formula & symmetry & theory & remark & result \\
\hline
OsVF8 & P-1 & r2SCAN+U & the magnetic order is undecided & maximum local magnetic moment 0.92 Bohr magnetons; magnetization 0.00 T; energy advantage of parallel spin alignment over the best alternative arrangement -7 meV per magnetic atom \\
Ba5Mn2O9 & Imm2 & PBE+U & - & maximum local magnetic moment 2.70 Bohr magnetons; magnetization 0.00 T; energy advantage of parallel spin alignment over the best alternative arrangement -1 meV per magnetic atom \\
Sr2NiRuO6 & I4/m & r2SCAN+U & - & maximum local magnetic moment 1.72 Bohr magnetons; magnetization 0.39 T; modulus of the electron spin polarization P(EF) 100 %; energy advantage of parallel spin alignment over the best alternative arrangement 27 meV per magnetic atom \\
Ta2NiSe & P4/nmm & r2SCAN+rVV10 & the magnetic order is undecided & maximum local magnetic moment 0.28 Bohr magnetons; magnetization 0.11 T; modulus of the electron spin polarization P(EF) 33 %; energy advantage of parallel spin alignment over the best alternative arrangement -1 meV per magnetic atom \\